First-principles data

Cd4HgTe5 [I-4m2], (100) surface, 6.9 Å film; rev-vdW-DF2; ionization potential (IP): 5.22 eV
HfZrAg [I4mm, #107]; r²SCAN; lattice parameter along the a axis: 3.234 angstrom; c-axis length: 11.98 angstrom; ρ: 10.01 g cm⁻³; average distance from each atom to its closest neighbor: 2.999 angstrom; minimum atomic pair distance r_min: 2.970 angstrom